First-principles data

DFT-r2SCAN run on Pt6Cu5P [C2/m] finished: average Pt Bader charge = -0.37 e, average Cu Bader charge = 0.39 e, average P Bader charge = 0.30 e
r²SCAN+rVV10 run on C8H16N2O6 [P21/c] finished: average C Bader charge = 0.57 e, average H Bader charge = 0.33 e, average O Bader charge = -1.27 e, average N Bader charge = -1.14 e
DFT-r2SCAN run on Y2NbC2 [C2/c] finished: abs. cross section per particle volume (small sphere in water, 400–700 nm) = 16 μm²/μm³, abs. cross section per particle volume (small sphere in water, 700–1350 nm) = 9.0 μm²/μm³
DFT-r2SCAN run on C15 V2Zr [Fd-3m] finished: ωp = 3.29 eV, root mean square (RMS) electron velocity on the Fermi surface = 2.27 ×10⁵ m/s, product of resistivity and mean free path = 11.1 ×10⁻¹⁶ Ω m²
DFT-r2SCAN run on Mg2K2Ge2O7 [P-31m] finished: volume per atom = 12.2 Å^3/atom
DFT-r2SCAN run on RuNiYSi2 [I-4m2] finished: ωp = 4.15 eV, root mean square (RMS) electron velocity on the Fermi surface = 4.69 ×10⁵ m/s, product of resistivity and mean free path = 14.9 ×10⁻¹⁶ Ω m², ωp,min = 3.67 eV, ωp,max = 4.96 eV, ρλ along the most favorable axis = 11.8 ×10⁻¹⁶ Ω m²
r²SCAN+rVV10 shifted to the HSE06 gap run on Hg2Tl5I4Br5 [I4/mcm] finished: direct absorption onset at α = 1 μm⁻¹ = 2.93 eV, computed energy difference ΔE (absorption onset minus band gap) = 0.13 eV, direct absorption onset at α = 10 μm⁻¹ = 3.05 eV, absorption coefficient at 589 nm from direct transitions = 0.00 per μm, photovoltaic efficiency limit of a 0.5 μm film from direct optical transitions = 5.3 %
DFT-r2SCAN run on Y4AuPSe2 [P2/m] finished: stiffness coefficient c11 = 125 GPa, stiffness coefficient c12 = 43.0 GPa, stiffness coefficient c13 = 62.2 GPa, stiffness coefficient c22 = 137 GPa, stiffness coefficient c23 = 60.1 GPa, stiffness coefficient c33 = 111 GPa
DFT-r2SCAN run on GaSc3O [Pm-3m] finished: bulk modulus B = 113 GPa
DFT-r2SCAN run on GaPdSc [Pnma] finished: occupation n_4p per Ga atom = 2.5, EF-referenced center of mass of the occupied Ga 4p partial DOS = -2.66 eV
r²SCAN shifted to the HSE06 gap run on Bi3Ag2NaS6 [C2/m] finished: refractive index n (λ → ∞) = 3.40, optical permittivity ε_opt = 11.6, 589 nm refractive index = 4.23, birefringence in the long-wavelength limit = 0.188, double refraction for 589 nm light = 0.357, direct absorption onset at α = 1 μm⁻¹ = 2.05 eV
DFT-r2SCAN run on AlPtTi2 [Immm] finished: abs. cross section per particle volume (small sphere in water, 400–700 nm) = 15 μm²/μm³, abs. cross section per particle volume (small sphere in water, 700–1350 nm) = 6.6 μm²/μm³